Simulation summary

Compound  Symmetry  Method  Volumetric mass density [g/cm^3]  E_hull (compound itself excluded from the hull) [meV per atom]  Cohesive energy [eV per atom]
triclinic GeHPO3·H2O  P1  r²SCAN  2.67  84  4.20